First-principles data

r²SCAN run on Sc2Co12Ge7 (P-6) finished: density = 7.94 g/cm³, energy above competing phases = 70 meV/atom, cohesive energy = 4.56 eV/atom, states at Fermi level = 0.59 per eV per atom
r2SCAN+rVV10 run on lead titanium oxide (Pb₃TiO₆) (Cmc2₁, orthorhombic) finished: density = 8.36 g/cm³, energy above competing phases = 113 meV/atom, cohesive energy = 4.90 eV/atom
r²SCAN run on Zn36C (P-3m1), no spin finished: density = 7.37 g/cm³, cohesive energy = 1.55 eV/atom, states at Fermi level = 0.251 per eV per atom
r²SCAN run on lutetium tantalum oxide (LuTa₃O₉) (P2₁/m, monoclinic) finished: density = 9.57 g/cm³, energy above competing phases = 5 meV/atom, cohesive energy = 7.42 eV/atom
r2SCAN+U run on SrFe₂P₂O₈ (P2₁/c, monoclinic) finished: density = 4.03 g/cm³, energy above competing phases = -4 meV/atom
r2SCAN+rVV10 run on Hf-In compound Hf₂In (I4/mcm, tetragonal) finished: density = 11.86 g/cm³, energy above competing phases = 118 meV/atom, cohesive energy = 5.46 eV/atom, states at Fermi level = 0.80 per eV per atom
r2SCAN+rVV10 run on potassium palladium telluride (K₂PdTe₂) (Immm, orthorhombic) finished: density = 4.58 g/cm³, energy above competing phases = -32 meV/atom, cohesive energy = 3.19 eV/atom
r²SCAN run on gadolinium tantalum oxide (GdTa₃O₉) (Pnma, orthorhombic) finished: density = 9.14 g/cm³, energy above competing phases = 10 meV/atom, cohesive energy = 7.40 eV/atom